1. Ca2Cu5N3 in #1: DFT-r2SCAN (remark: the magnetic order is undecided) largest atomic moment 0.27 μB, magnetisation 0.01 T, size of the spin polarisation at Fermi level 2 %